Simulation summary

Compound, Space group, Case, Functional, Average DOS within approximately ±0.2 eV of the Fermi level [states/eV per atom]
La2RuPd, Fm-3m, "(110) surface, 7.5 Å film", optB88-vdW, 0.878
V2AlC, -, "(11-20)-oriented film, with a thickness of about 7 Å, orientation given in the ordered crystal's own axes", r2SCAN meta-GGA, 0.626
Mg3WRh4, I4/mmm, "(100) surface, 10.9 Å film", r²SCAN+D3(BJ)-ATM, 0.436
CaPdIn2, Cmcm, "(001) surface, 11.6 Å film", GGA-PBEsol, 0.565